Simulation summary

## aniline adsorbed on Ge(110), with one H on each top Ge atom, molecular adsorption, coverage 0.74 nm⁻²
r2SCAN+rVV10 results
remark: not checked against measurements
ΔE_ads (negative means binding): -0.49 eV

## F₂ + bare rutile TiO₂(110) system, molecular adsorption, coverage 0.87 nm⁻²
ωB97M-V//r2SCAN+rVV10 results
remark: not checked against measurements; depends on the slab's thickness; at best metastable, as a reacted form is lower in r2SCAN+rVV10
ΔE_ads (negative means binding): -0.10 eV

## Co(CO)3(NO) adsorbed on Co/Si-terminated CoSi(100) precovered with 4.3 I per nm², 1.17 nm² cell
rev-vdW-DF2 results
remark: this method missed its lab check on clean surfaces; the surface itself rearranges; an adsorbed state may be short-lived
binding energy to the surface (negative if bound): -1.73 eV

## ScCp3 adsorbed on Al/Sc-terminated Al3Sc(111) precovered with 6.9 H per nm², 2.03 nm² surface supercell
r2SCAN+rVV10//rev-vdW-DF2 results
remark: the same calculation in rev-vdW-DF2 missed its lab check on clean surfaces; the surface itself rearranges; the search may have missed a lower arrangement of the layer
binding energy to the surface (negative if bound): -0.94 eV
change in E_ads with respect to the pristine surface (positive = less strongly bound): 0.54 eV

## atomic fluorine on the Si-terminated (011) surface of PtSi (lattice axes b < a < c), precovered with 5.1 F atoms per nm², 1.58 nm² surface supercell
rev-vdW-DF2 results
remark: this method missed its lab check on clean surfaces; the surface itself rearranges
binding energy to the surface (negative if bound): -4.71 eV
change in E_ads with respect to the pristine surface (positive = less strongly bound): 0.98 eV

## Ta(NMe2)5 adsorbed on bare wurtzite ZnO(10-10), molecular adsorption, coverage 0.54 nm⁻²
rev-vdW-DF2//r2SCAN+rVV10 results
remark: not checked against measurements
ΔE_ads (negative means binding): -1.84 eV

## AlI3 adsorbed on Al/Co-terminated CoAl(110) precovered with 14.3 Al per nm², 0.91 nm² cell
rev-vdW-DF2 results
remark: this method missed its lab check on clean surfaces
binding energy to the surface (negative if bound): -2.75 eV

## AlH3(N(CH3)3) adsorbed on Al-terminated Al3Ti(110) precovered with 17.1 Al per nm², 1.4 nm² surface supercell
r2SCAN+rVV10//rev-vdW-DF2 results
remark: the same calculation in rev-vdW-DF2 missed its lab check on clean surfaces
binding energy to the surface (negative if bound): -1.15 eV
change in E_ads with respect to the pristine surface (positive = less strongly bound): 0.52 eV

## RuO₄ adsorbed on Ru(101̄5) already carrying 8.9 CO adsorbates per square nanometre, 1.35 nm² surface supercell
rev-vdW-DF2 results
remark: this method missed its lab check on clean surfaces; the layer rearranges into a higher form than its reference, and a lower one may exist; the search may have missed a lower arrangement of the layer
binding energy to the surface (negative if bound): -4.08 eV

## H₂ on F-precovered Rh(111) (11.9 F/nm²), 1.01 nm² surface supercell
r2SCAN+rVV10//rev-vdW-DF2 results
remark: the same calculation in rev-vdW-DF2 missed its lab check on clean surfaces; the slab's lower magnetic state isn't used
binding energy to the surface (negative if bound): -0.44 eV

## Al(CH₃)I₂* on Al/Cu-terminated θ-CuAl₂(101)
r2SCAN+rVV10//rev-vdW-DF2 results
remark: the same calculation in rev-vdW-DF2 missed its lab check; some starts fell apart, so it may be short-lived
binding energy to the surface (negative if bound): -1.88 eV
ΔE_form (ref. Al(s), CH₄(g), HI(g), H₂(g)): -3.20 eV

## C₆H₆ on O-precovered Mo(321) (16.2 O/nm²), 1.11 nm² surface supercell
r2SCAN+rVV10//rev-vdW-DF2 results
remark: the same calculation in rev-vdW-DF2 missed its lab check on clean surfaces
binding energy to the surface (negative if bound): -0.69 eV

## adsorbed CH₃ on NiAl(110) (mixed Al/Ni termination, 22.4 Ni/nm² preadsorbed), 0.94 nm² surface supercell
optB88-vdW//rev-vdW-DF2 results
remark: the same calculation in rev-vdW-DF2 missed its lab check on clean surfaces; the surface itself rearranges; the program warned about an electronic state; the layer rearranges into a lower form than its reference
binding energy to the surface (negative if bound): -2.39 eV
change in E_ads with respect to the pristine surface (positive = less strongly bound): -0.80 eV

## NH₂ on the W-ended clean WC(0001) slab, molecular adsorption, coverage 1.14 nm⁻²
r2SCAN+rVV10 results
remark: this method missed its lab check; at best metastable, as a reacted form is lower in r2SCAN+rVV10
ΔE_ads (negative means binding): -4.00 eV

## SiHCl₃ adsorbed on the Si-terminated (112) surface of tetragonal WSi₂ precovered with Si at 14.5 nm⁻², 1.24 nm² surface supercell
RPBE//rev-vdW-DF2 results
remark: the same calculation in rev-vdW-DF2 missed its lab check on clean surfaces; an adsorbed state may be short-lived; the search may have missed a lower arrangement of the layer
binding energy to the surface (negative if bound): 0.22 eV
change in E_ads with respect to the pristine surface (positive = less strongly bound): 0.00 eV

## adsorbed Ta(CH₃)₃Cl₂ on the Si-terminated (101̄2) surface of TaSi₂ at a preadsorbed Si coverage of 11.8 atoms nm⁻², 1.53 nm² surface supercell
optB88-vdW//rev-vdW-DF2 results
remark: the same calculation in rev-vdW-DF2 missed its lab check on clean surfaces
binding energy to the surface (negative if bound): -0.88 eV
change in E_ads with respect to the pristine surface (positive = less strongly bound): 0.21 eV

## Sn(NMe2)4 adsorbed on bare hexagonal La2O3(0001), molecular adsorption, coverage 0.83 nm⁻²
RPBE-D3//r2SCAN+rVV10 results
remark: not checked against measurements
ΔE_ads (negative means binding): -1.87 eV

## SiH3Cl adsorbed on Si-terminated Mo3Si(110) precovered with 8.9 Cl per nm², 1.35 nm² cell
rev-vdW-DF2 results
remark: this method missed its lab check on clean surfaces
binding energy to the surface (negative if bound): -0.24 eV

## HBr adsorbed on α-quartz SiO2(10-10) with 7.6 vicinal silanols per nm², coverage 0.76 per nm², intact
ωB97M-V//r2SCAN+rVV10 results
remark: the same calculation in r2SCAN+rVV10 missed its lab check
ΔE_ads (negative means binding): -0.25 eV

## Al/Ru-terminated RuAl(110) with adsorbed PH₃
RPBE//rev-vdW-DF2 results
remark: the same calculation in rev-vdW-DF2 missed its lab check; some starts fell apart, so it may be short-lived
binding energy to the surface (negative if bound): -1.23 eV

## Mo(CO)₆ surface species on a Mo₅Si₃(110) slab with silicon termination
optB88-vdW//rev-vdW-DF2 results
remark: the same calculation in rev-vdW-DF2 missed its lab check
binding energy to the surface (negative if bound): -0.50 eV
ΔE_form (ref. Mo(s), CH₄(g), H₂O(g), H₂(g)): 10.23 eV

## SiMe3(NMe2) adsorbed on GaN(0001), with three Cl for every four top Ga atoms, molecular adsorption, coverage 0.95 nm⁻²
r2SCAN+rVV10 results
remark: not checked against measurements; the gap nearly closes, so it's sensitive to the cell and method; the slab has an unscreened polarization field
ΔE_ads (negative means binding): -0.49 eV

## SiH2Cl2 adsorbed on bare rutile GeO2(110), coverage 0.93 per nm², intact
ωB97M-V//r2SCAN+rVV10 results
remark: not checked against measurements; depends on the slab's thickness; at best metastable, as a reacted form is lower in r2SCAN+rVV10
ΔE_ads (negative means binding): -0.94 eV

## aniline adsorbed on bare Si(111), with adatoms and rest atoms (2×2), coverage 0.65 per nm², intact
HSE06-D3//r2SCAN+rVV10 results
remark: the same calculation in r2SCAN+rVV10 missed its lab check
ΔE_ads (negative means binding): -1.52 eV

## Ir(hfac)(CO)2 adsorbed on Ir(111) precovered with 6.2 CH3 per nm², 1.61 nm² cell, hfac: hexafluoroacetylacetonate
RPBE//rev-vdW-DF2 results
remark: the same calculation in rev-vdW-DF2 missed its lab check on clean surfaces
binding energy to the surface (negative if bound): 1.07 eV
change in E_ads with respect to the pristine surface (positive = less strongly bound): 1.14 eV

## Zr(CH3O)(MeCp)2(CH3) adsorbed on Al-terminated D023-ZrAl3(110)
rev-vdW-DF2 results
remark: this method missed its lab check
binding energy to the surface (negative if bound): -1.31 eV
ΔE_form (ref. Zr(s), CH₄(g), H₂O(g), H₂(g)): 9.87 eV

## AlCl3 adsorbed on Al-terminated Al3Ta(110) precovered with 8.6 CH3O per nm², 1.4 nm² cell
optB88-vdW//rev-vdW-DF2 results
remark: the same calculation in rev-vdW-DF2 missed its lab check on clean surfaces; the surface itself rearranges; the layer rearranges into a lower form than its reference; it may split as it lands
binding energy to the surface (negative if bound): -0.67 eV

## SiHCl₃ adsorbate on RuSi(110) in the CsCl structure, terminated by both Ru and Si, carrying 12.3 preadsorbed F per nm², 0.97 nm² surface supercell
RPBE//rev-vdW-DF2 results
remark: the same calculation in rev-vdW-DF2 missed its lab check on clean surfaces; the surface itself rearranges; the layer rearranges into a lower form than its reference; may include a further rebuilding of the surface
binding energy to the surface (negative if bound): 0.23 eV

## TaCl₅ precursor or reactant on an unpassivated β-Si₃N₄(0001) surface, molecular adsorption, coverage 0.67 nm⁻²
rev-vdW-DF2//r2SCAN+rVV10 results
remark: not checked against measurements; partly dissociated, with a bond stretched by over 18%; the surface is metastable, as it has a lower form
ΔE_ads (negative means binding): -4.09 eV

## atomic I adsorbed on Si-terminated C54-TiSi2(111) precovered with 5.9 I per nm², 1.36 nm² surface supercell
optB88-vdW//rev-vdW-DF2 results
remark: the same calculation in rev-vdW-DF2 missed its lab check on clean surfaces; the surface itself rearranges; the layer has a lower arrangement that the search missed
binding energy to the surface (negative if bound): -2.08 eV
change in E_ads with respect to the pristine surface (positive = less strongly bound): 0.36 eV

## C₂H₆ on chlorinated m-HfO₂(1̄11) with 2.3 on-top and 6.9 bridge-bonded Cl per nm², molecular adsorption, coverage 0.76 nm⁻²
HSE06-D3//r2SCAN+rVV10 results
remark: not checked against measurements
ΔE_ads (negative means binding): -0.28 eV

## Cl* on Al-terminated Ni₂Al₃(101̄1) (* = surface-bound atom)
rev-vdW-DF2 results
remark: this method missed its lab check
binding energy to the surface (negative if bound): -4.35 eV
formation energy referenced to gas-phase HCl and H₂: -2.07 eV